Computed values

[r2SCAN on r2SCAN+rVV10 geometries] bare NiAl (110) substrate, F atom (bonded to W; F-W 1.88 Å) of intact adsorbed WF6, adsorbed at a surface density of 1.08 × 10¹⁴ per cm² (remark: partly dissociated, with a bond stretched by over 18%; may be in another magnetic state; at best metastable, as a reacted form is lower): ground-state Bader charge of F = -0.57 e, q_Bader(F) with the core hole (hole charge included) = 0.02 e, number of electrons gained by the adsorbate on core-hole formation from Bader analysis, which overestimates the charge transfer = 0.86
[r2SCAN on r2SCAN+rVV10 geometries] uncovered (111) face of CoSi2 with a terminal silicon–cobalt–silicon trilayer, F atom (bonded to Ti; F-Ti 1.77 Å) of intact adsorbed TiF4, adsorbed at a surface density of 0.91 × 10¹⁴ per cm²: ground-state Bader charge of F = -0.63 e, q_Bader(F) with the core hole (hole charge included) = 0.02 e, number of electrons gained by the adsorbate on core-hole formation from Bader analysis, which overestimates the charge transfer = 0.62
[DFT (r2SCAN)] added fluorine atom in amorphous MoN, in one cell, at the highest saddle of the easiest endless path, with nearby atoms Mo 2.06, Mo 2.07, Mo 2.14, N 2.21, N 2.23, N 2.33, Mo 2.51 Å away (remark: a learned potential made the glass): partial charge on fluorine from Bader analysis = -0.76 e, approximate partial molar volume of fluorine (per atom) = 8.1 Å³, max. displacement u_max of the host atoms (reached by Mo) = 0.29 Å
[r2SCAN on r2SCAN+rVV10 geometries] amorphous InGaZnO4 surface at a coverage of 6.9 OH per nm², F atom (bonded to Ga and Zn of the surface) of reacted F2 (split into F (on Ga and Zn) and F (on Ga)), adsorbed at a surface density of 0.86 × 10¹⁴ per cm² (remark: one small patch, and a learned potential made the glass; the surface is metastable, as it has a lower form; other products may be lower): ground-state Bader charge of F = -0.76 e, q_Bader(F) with the core hole (hole charge included) = -0.02 e, number of electrons gained by the adsorbate on core-hole formation from Bader analysis, which overestimates the charge transfer = 0.25
[r2SCAN on r2SCAN+rVV10 geometries] bare cubic TaN(100), distorted, F atom (in F6Mo; bonded to Mo, and to Ta of the surface; one of 4 alike) of reacted MoF6 (split into F5Mo (on N and Ta) and F (on Ta)), coverage 0.65 per nm² (remark: the thin slab distorts; the surface is metastable, as it has a lower form; other products may be lower): ground-state Bader charge of F = -0.70 e, q_Bader(F) with the core hole (hole charge included) = -0.03 e, number of electrons gained by the adsorbate on core-hole formation from Bader analysis, which overestimates the charge transfer = 0.52, difference between the highest and lowest initial-state F 1s shifts of like atoms = 0.07 eV
[r2SCAN on r2SCAN+rVV10 geometries] hydroxyl-terminated α-Al2O3(0001) at a bridging OH coverage of 15.3 nm⁻², F atom (in F4HMoO; bonded to Mo; accepting an H bond from O; one of 3 alike) of the adsorbed product of the step O-MoF5* + H2O → O-MoF4(OH)* + HF (earlier: MoF6 binds at O-H and loses F as HF), adsorbed at a surface density of 0.73 × 10¹⁴ per cm² (remark: the product may have lower forms; less sure, as electrons probably drifted into a level that the hole pulls down): q_Bader(F) with the core hole (hole charge included) = 0.03 e, number of electrons gained by the adsorbate on core-hole formation from Bader analysis, which overestimates the charge transfer = 0.24
[r2SCAN on r2SCAN+rVV10 geometries] α-cristobalite SiO2(101) with 4.9 single silanols per nm², F atom (bonded to Si of the surface) of reacted F2 (split into F (on Si) and FHO (with OH from the slab, with no bond to the surface)), coverage 0.61 per nm² (remark: other products may be lower): ground-state Bader charge of F = -0.84 e, q_Bader(F) with the core hole (hole charge included) = 0.00 e, number of electrons gained by the adsorbate on core-hole formation from Bader analysis, which overestimates the charge transfer = 0.15
[r2SCAN on r2SCAN+rVV10 geometries] clean m-HfO2(-111), F atom (bonded to Hf of the surface) of reacted SiF4 (split into F3Si (on Hf and O) and F (on Hf)), adsorbed at a surface density of 0.76 × 10¹⁴ per cm² (remark: other products may be lower): ground-state Bader charge of F = -0.77 e, q_Bader(F) with the core hole (hole charge included) = -0.02 e, number of electrons gained by the adsorbate on core-hole formation from Bader analysis, which overestimates the charge transfer = 0.23
[DFT (r2SCAN)] Ru2Al3 in I4/mmm, F migration by the interstitial mechanism, at the highest saddle for diffusion in three dimensions, F next to 2 Al and 2 Ru: q_Bader(F) = -0.95 e, volume of the F atom's Bader basin = 8.4 Å³
[r2SCAN on r2SCAN+rVV10 geometries] fluorinated β-Ga2O3(010), with 2.9 terminal F and 8.7 bridging F per nm², surface F atom (bonded to Ga; level with the surface's top heavy atom; one of 4 alike) (remark: the surface is metastable, as it has a lower form): ground-state Bader charge of F = -0.71 e, q_Bader(F) with the core hole (hole charge included) = 0.04 e
[r2SCAN on r2SCAN+rVV10 geometries] Ru(0001), with a quarter layer of O in hcp hollows (2×2), F atom (bonded to Ru of the surface) of adsorbed atomic F, coverage 0.99 per nm²: ground-state Bader charge of F = -0.60 e, q_Bader(F) with the core hole (hole charge included) = 0.01 e, number of electrons gained by the adsorbate on core-hole formation from Bader analysis, which overestimates the charge transfer = 0.40
[r2SCAN on r2SCAN+rVV10 geometries] clean Rh(111), F atom (bonded to S; one of 2 alike) of intact adsorbed SF4, adsorbed at a surface density of 1.01 × 10¹⁴ per cm²: ground-state Bader charge of F = -0.64 e, q_Bader(F) with the core hole (hole charge included) = 0.01 e, number of electrons gained by the adsorbate on core-hole formation from Bader analysis, which overestimates the charge transfer = 0.71
[r2SCAN on r2SCAN+rVV10 geometries] bare NiSi (010) substrate (Pnma axes, b < a, c), F atom (bonded to W, and to Si of the surface; F-W 2.25 Å, F-surface Si 1.68 Å) of intact adsorbed WF6, adsorbed at a surface density of 0.89 × 10¹⁴ per cm² (remark: the thin slab distorts; the surface is metastable, as it has a lower form; partly dissociated, with a bond stretched by over 18%; at best metastable, as a reacted form is lower): ground-state Bader charge of F = -0.86 e, q_Bader(F) with the core hole (hole charge included) = -0.11 e, number of electrons gained by the adsorbate on core-hole formation from Bader analysis, which overestimates the charge transfer = 0.49
[r2SCAN on r2SCAN+rVV10 geometries] OH/NH-terminated β-Si3N4(0001) with 6.0 OH nm⁻² and 6.0 NH nm⁻², F atom (bonded to N of the surface; accepting an H bond from O) of reacted F2 (split into HF (with H from the slab, with no bond to the surface) and F (on N)), adsorbed at a surface density of 0.67 × 10¹⁴ per cm² (remark: the surface is metastable, as it has a lower form; other products may be lower): ground-state Bader charge of F = -0.41 e
[r2SCAN on r2SCAN+rVV10 geometries] bare Ge(100), with buckled dimers (p(2×2)), F atom (bonded to Ge of the surface) of reacted NF3 (split into F2N (on Ge) and F (on Ge)), coverage 0.78 per nm² (remark: other products may be lower): ground-state Bader charge of F = -0.71 e, q_Bader(F) with the core hole (hole charge included) = 0.00 e, number of electrons gained by the adsorbate on core-hole formation from Bader analysis, which overestimates the charge transfer = 0.26
[DFT (r2SCAN)] m-HfO2(010) with TiN(001) top and bottom electrodes, added F atom (bonded to 2 Hf at 2.10 to 2.34 Å and 1 Ti at 2.17 Å; 2.1 Å into the monoclinic HfO2(010) from the electrode's outer plane) at F on O's site (2.1 Å into the monoclinic HfO2(010) from the electrode's outer plane) in a stack (remark: one small model of the interface; the stack has a lower, rebuilt form; includes a wider rearrangement of the stack; atoms move off their sites): ground-state Bader charge of F = -0.79 e, occupancy gain of the atom carrying the core hole (states within about ±1 eV of EF) = 0.00
[r2SCAN on r2SCAN+rVV10 geometries] gaseous hafnium tetrafluoride (HfF4), F atom (bonded to Hf; one of 4 alike), molecule in vacuo: ground-state Bader charge of F = -0.67 e, q_Bader(F) with the core hole (hole charge included) = 0.08 e
[DFT (r2SCAN)] TiAl in P4/mmm, fluorine trapped by the titanium vacancy, F with 4 Ti neighbors, one Al vacates its site to form the antisite Al_Ti (remark: run without spin, though r2SCAN would give the crystal moments): q_Bader(F) = -0.87 e, volume of the F atom's Bader basin = 10.5 Å³
[DFT (r2SCAN)] Si2N2O in Cmc21, complex formed by oxygen-site fluorine and silicon-site phosphorus, charge -2, atom: F with 1 Si at 1.59 Å, part of the defect: ground-state Bader charge of F = -0.85 e
[DFT (r2SCAN)] TiSi2 in Cmcm, fluorine interstitial, most favorable position, F surrounded by 1 Si and 2 Ti atoms: q_Bader(F) = -0.98 e, volume of the F atom's Bader basin = 8.6 Å³
[r2SCAN on r2SCAN+rVV10 geometries] hydroxyl-covered anatase TiO2(001) with a terminal OH density of 4.7 × 10¹⁴ cm⁻², F atom (in F5Mo; bonded to Mo, and to Ti of the surface; F-Mo 1.99 Å, F-surface Ti 2.12 Å) of reacted MoF6 (split into F5MoO (with O from the slab, on Ti) and F (on Ti)), adsorbed at a surface density of 0.78 × 10¹⁴ per cm² (remark: the real surface's full reconstruction is left out; other products may be lower): ground-state Bader charge of F = -0.71 e, q_Bader(F) with the core hole (hole charge included) = 0.00 e, number of electrons gained by the adsorbate on core-hole formation from Bader analysis, which overestimates the charge transfer = 0.23
[DFT (r2SCAN)] hexagonal GaN, complex formed by nitrogen-site fluorine and gallium-site germanium, charge +1, atom: F with 3 Ga at 2.01 to 2.05 Å and 2 N at 2.60 Å, part of the defect: ground-state Bader charge of F = -0.84 e
[r2SCAN on r2SCAN+rVV10 geometries] Ir(111)-(2×2)-O (θ = 1/4, fcc sites), F atom (bonded to Ir of the surface) of reacted CF (split into CO (with O from the slab, on Ir) and F (on Ir)), adsorbed at a surface density of 0.98 × 10¹⁴ per cm² (remark: other products may be lower): ground-state Bader charge of F = -0.59 e, q_Bader(F) with the core hole (hole charge included) = 0.00 e, number of electrons gained by the adsorbate on core-hole formation from Bader analysis, which overestimates the charge transfer = 0.46
[r2SCAN on r2SCAN+rVV10 geometries] bare RuAl (110) substrate, F atom (bonded to N; one of 3 alike) of intact adsorbed NF3, adsorbed at a surface density of 1.00 × 10¹⁴ per cm² (remark: at best metastable, as a reacted form is lower): ground-state Bader charge of F = -0.31 e, q_Bader(F) with the core hole (hole charge included) = 0.11 e, number of electrons gained by the adsorbate on core-hole formation from Bader analysis, which overestimates the charge transfer = 0.79, difference between the highest and lowest initial-state F 1s shifts of like atoms = 0.31 eV